CH<sub>2</sub>ClI [Pna2<sub>1</sub>] / r2SCAN+rVV10 / mean Bader charge on carbon atoms: -0.08 e / mean Bader charge on hydrogen atoms: 0.13 e / mean Bader charge on iodine atoms: 0.07 e / mean Bader charge on chlorine atoms: -0.25 e
C<sub>7</sub>H<sub>7</sub>ClN<sub>2</sub>O<sub>3</sub> [C2/c] / r2SCAN+rVV10 / mean Bader charge on carbon atoms: 0.31 e / mean Bader charge on hydrogen atoms: 0.34 e / mean Bader charge on oxygen atoms: -1.23 e / mean Bader charge on nitrogen atoms: -0.05 e / mean Bader charge on chlorine atoms: -0.75 e
Ac2Ge2O7 [P1] / r2SCAN / mean Bader charge on actinium atoms: 2.37 e / mean Bader charge on germanium atoms: 2.43 e / mean Bader charge on oxygen atoms: -1.37 e
arsenic monoselenide (AsSe) [P2<sub>1</sub>2<sub>1</sub>2<sub>1</sub>] / r2SCAN+rVV10 / mean Bader charge on arsenic atoms: 0.40 e / mean Bader charge on selenium atoms: -0.40 e
Bi<sub>3</sub>Mg<sub>2</sub>Sb<sub>3</sub>O<sub>14</sub> [R-3m] / r2SCAN / mean Bader charge on bismuth atoms: 2.01 e / mean Bader charge on magnesium atoms: 1.77 e / mean Bader charge on antimony atoms: 3.09 e / mean Bader charge on oxygen atoms: -1.35 e
Ba2CuTeO6 [I4/mmm] / r2SCAN / mean Bader charge on barium atoms: 1.60 e / mean Bader charge on copper atoms: 1.27 e / mean Bader charge on tellurium atoms: 3.35 e / mean Bader charge on oxygen atoms: -1.30 e
ZrPd<sub>8</sub>Al<sub>2</sub> [Immm] / r2SCAN / mean Bader charge on zirconium atoms: 1.80 e / mean Bader charge on palladium atoms: -0.69 e / mean Bader charge on aluminum atoms: 1.87 e
Zr2CuAuGa2 [P3m1] / r2SCAN / mean Bader charge on zirconium atoms: 1.59 e / mean Bader charge on copper atoms: -0.67 e / mean Bader charge on gold atoms: -1.62 e / mean Bader charge on gallium atoms: -0.44 e
CuInTiSe<sub>3</sub> [Cmcm] / r2SCAN / mean Bader charge on copper atoms: 0.35 e / mean Bader charge on indium atoms: 0.73 e / mean Bader charge on titanium atoms: 1.69 e / mean Bader charge on selenium atoms: -0.93 e
LaPtZnGe2 [P4/nmm] / r2SCAN / mean Bader charge on lanthanum atoms: 1.60 e / mean Bader charge on platinum atoms: -1.30 e / mean Bader charge on zinc atoms: 0.05 e / mean Bader charge on germanium atoms: -0.18 e
Bi<sub>3</sub>GeS<sub>6</sub> [Cmc2<sub>1</sub>] / r2SCAN+rVV10 / mean Bader charge on bismuth atoms: 1.32 e / mean Bader charge on germanium atoms: 1.33 e / mean Bader charge on sulfur atoms: -0.88 e
C<sub>12</sub>H<sub>12</sub>BiCl<sub>3</sub>N<sub>2</sub> [P-1] / r2SCAN+rVV10 / mean Bader charge on nitrogen atoms: -1.37 e / mean Bader charge on hydrogen atoms: 0.08 e / mean Bader charge on carbon atoms: 0.17 e / mean Bader charge on bismuth atoms: 1.76 e / mean Bader charge on chlorine atoms: -0.65 e
Mg<sub>14</sub>NiCu [Amm2] / r2SCAN / mean Bader charge on nickel atoms: -3.71 e / mean Bader charge on copper atoms: -3.07 e
Zr3Ti2 [C2/c] / r2SCAN / mean Bader charge on zirconium atoms: 0.06 e / mean Bader charge on titanium atoms: -0.07 e
ScHfCo<sub>2</sub> [Fm-3m] / r2SCAN / mean Bader charge on scandium atoms: 1.48 e / mean Bader charge on hafnium atoms: 1.30 e / mean Bader charge on cobalt atoms: -1.39 e
LaNi<sub>6</sub>Ga<sub>4</sub> [P-6m2] / r2SCAN / mean Bader charge on lanthanum atoms: 1.49 e / mean Bader charge on nickel atoms: -0.29 e / mean Bader charge on gallium atoms: 0.06 e
Mg<sub>6</sub>Ga<sub>10</sub>Al [P-31m] / r2SCAN / mean Bader charge on magnesium atoms: 1.54 e / mean Bader charge on gallium atoms: -0.94 e / mean Bader charge on aluminum atoms: 0.20 e
C<sub>18</sub>H<sub>18</sub>N<sub>2</sub>O [P2<sub>1</sub>] / r2SCAN+rVV10 / mean Bader charge on carbon atoms: 0.13 e / mean Bader charge on hydrogen atoms: 0.07 e / mean Bader charge on oxygen atoms: -1.21 e / mean Bader charge on nitrogen atoms: -1.18 e
Ca4PtAu [C2/c] / r2SCAN / mean Bader charge on calcium atoms: 1.23 e / mean Bader charge on platinum atoms: -2.31 e / mean Bader charge on gold atoms: -2.61 e
ZnIrSbO6 [P42nm] / r2SCAN / mean Bader charge on zinc atoms: 1.44 e / mean Bader charge on iridium atoms: 2.13 e / mean Bader charge on antimony atoms: 3.02 e / mean Bader charge on oxygen atoms: -1.10 e
NbIBr<sub>3</sub>Cl [P-1] / r2SCAN+rVV10 / mean Bader charge on niobium atoms: 2.11 e / mean Bader charge on iodine atoms: -0.24 e / mean Bader charge on bromine atoms: -0.45 e / mean Bader charge on chlorine atoms: -0.52 e
KPuSnCl<sub>6</sub> [P4<sub>2</sub>nm] / r2SCAN+U / mean Bader charge on potassium atoms: 0.87 e / mean Bader charge on plutonium atoms: 2.08 e / mean Bader charge on tin atoms: 1.39 e / mean Bader charge on chlorine atoms: -0.72 e
Sc<sub>5</sub>Zr<sub>3</sub> [Cmmm] / r2SCAN / mean Bader charge on scandium atoms: 0.91 e / mean Bader charge on zirconium atoms: -1.52 e
AgAu2PS4 [I222] / r2SCAN+rVV10 / mean Bader charge on silver atoms: 0.48 e / mean Bader charge on gold atoms: 0.16 e / mean Bader charge on phosphorus atoms: 1.28 e / mean Bader charge on sulfur atoms: -0.52 e
RbTl<sub>2</sub>Br<sub>4</sub> [P2/m] / r2SCAN+rVV10 / mean Bader charge on rubidium atoms: 0.85 e / mean Bader charge on thallium atoms: 0.79 e / mean Bader charge on bromine atoms: -0.61 e
BaSr<sub>3</sub>Ir [P2<sub>1</sub>] / r2SCAN+rVV10 / mean Bader charge on barium atoms: 0.65 e / mean Bader charge on strontium atoms: 0.72 e / mean Bader charge on iridium atoms: -2.79 e
Na<sub>2</sub>TcBr<sub>6</sub> [P2<sub>1</sub>/c] / r2SCAN+rVV10 / mean Bader charge on sodium atoms: 0.89 e / mean Bader charge on technetium atoms: 1.43 e / mean Bader charge on bromine atoms: -0.53 e
LaRhZn [Pnma] / r2SCAN / mean Bader charge on lanthanum atoms: 1.35 e / mean Bader charge on rhodium atoms: -1.26 e / mean Bader charge on zinc atoms: -0.09 e
Ba<sub>2</sub>LuO<sub>4</sub> [I4/mmm] / r2SCAN / mean Bader charge on barium atoms: 1.55 e / mean Bader charge on lutetium atoms: 2.19 e / mean Bader charge on oxygen atoms: -1.32 e
Fr2Cu2Cl5 [Imma] / r2SCAN+rVV10 / mean Bader charge on francium atoms: 0.87 e / mean Bader charge on copper atoms: 0.83 e / mean Bader charge on chlorine atoms: -0.68 e
LaRuSi<sub>2</sub> [P2<sub>1</sub>/m] / r2SCAN / mean Bader charge on lanthanum atoms: 1.48 e / mean Bader charge on ruthenium atoms: -1.14 e / mean Bader charge on silicon atoms: -0.17 e
LaCoAsN [P4/nmm] / r2SCAN / mean Bader charge on lanthanum atoms: 1.78 e / mean Bader charge on cobalt atoms: -0.02 e / mean Bader charge on arsenic atoms: -0.11 e / mean Bader charge on nitrogen atoms: -1.65 e